Calculated properties

bilayer of a-Al₂O₃ on top of a-InGaZnO₄, Zn atom (bonded to 4 O at 1.92 to 2.06 Å; 6.7 Å into the amorphous InGaZnO4 from the interface) in a stack by PBEsol ΔSCF on HSE06 geometries (remark: atoms' shifts narrowly missed their lab check; one small model of the interface) -> EB − ⟨EB⟩ for Zn 2p (average taken inside the amorphous InGaZnO₄) -0.01 eV, initial-state component of the zinc 2p chemical shift from the mean peak position inside the amorphous InGaZnO₄ -0.03 eV, final-state term of ΔEB(Zn 2p) relative to the mean line inside the a-InGaZnO₄ 0.02 eV